Calculated properties

Within HISS, oxygen vacancy in 4:2:3 amorphous In-Ga-Zn oxide (In:Ga:Zn cation ratio) (model 3 (168 atoms/cell), Fermi level at E<sub>C</sub>, reservoir ½O<sub>2</sub>) (remark: a learned potential made the glass; not checked against measurements; corrected for the glass's own relaxation) is found to have a formation energy at the most stable site in charge state +2 of 2.59 eV.
Within r²SCAN, an In atom (neighbours O at 2.10, 2.13, 2.15, 2.17, 2.27 and 2.62 Å; nearest metal Zn at 2.76 Å) in amorphous InZnO_x (In/Zn = 2/1) (non-defective cell, melt-quench realization 1) (remark: not checked against measurements; a learned potential made the glass) is found to have an initial-state ΔBE(In 1s) vs. the In mean in the defect-free film of -0.03 eV.